- otherwise H-terminated Si(001)-2×1, band of the rock of BH2 bonded to two Si (one mode per cell) at the reacting site after the step BH3(g) → BH2* + H* (at neighbouring atoms of two dimers in one row (bare Si and bare Si)), cell area 2.4 nm²: r2SCAN+rVV10 (remark: not checked against measurements; the product may have lower forms) absolute IR intensity A per cell (E-field perpendicular to the surface) 0.0 km/mol
- α-cristobalite SiO$_{2}$(101) slab bearing 4.9 single silanols (≡Si-OH) per square nanometer of surface, band of the bend of OH bonded to Si (the higher in wavenumber of 2 such; one mode per cell) at the reacting site after the step O-Ru(EtCp)* + N2H4 → O-Ru(NHNH2)* + EtCpH (earlier: Ru(EtCp)(dmpd) binds at O-H and loses dmpd as Hdmpd; dmpd = 2,4-dimethylpentadienyl), cell area 1.6 nm²: r2SCAN+rVV10 (remark: not checked against measurements; the product may have lower forms) absolute IR intensity A per cell (E-field perpendicular to the surface) 15 km/mol